Calculated properties

formula; symmetry; case; theory; electron affinity [eV]
alpha-AgVO3; -; (001) facet, 7.9 Å film; LDA+U; 5.12
dehydroxylated pyrophyllite (Al2Si4O11); P-1, #2; nanosheet, 1 layer; r2SCAN+D3(BJ); 2.10
CsNa2H3; Immm, #71; (010) facet, 9.5 Å film; HSEsol; 0.67
Li2TiO3; C2/c, #15; (010) facet, 4.3 Å film; HSEsol; 3.32
Sr2Sn3O8; C2/m, #12; (110) facet, 5.6 Å film; HISS; 2.60
MgGeN2; I-42d, #122; (110) facet, 5.0 Å film; rMS-RPBEl; 3.13
trigonal Na3InCl6; P-31c, #163; (0001) facet, 6.2 Å film; r2SCAN+D4; 2.43
KTlI2; R-3m, #166; (11-20) facet, 12.3 Å film; LDA; 2.65
SnPtO4; C2/m, #12; nanosheet, 1 layer; rVV10; 5.57
Hg3Zn2Te5; Imm2; (100) surface, 8.9 Å film; PBEsol; 4.02
Ca4N2BrI; R-3m, #166; (11-20) facet, 9.3 Å film; r2SCAN+rVV10+SOC; 2.05
Fr2SnI4; -; (100) film, about 12 Å thick (on the ordered crystal's own axes), with Cl for the outermost I; SCAN+rVV10; 3.06
Pb5SSe4; I4/m, #87; (110) facet, 13.6 Å film; WC; 3.67
LaHCl2; R3m, #160; nanosheet, 3 layers; optB88-vdW; 3.64
Na2ZnSiSe4; I-4; (100) surface, 13.3 Å film; r²SCAN; 3.21
CaMg2PBi; P3m1, #156; (11-20) facet, 4.5 Å film; PBEsol; 3.20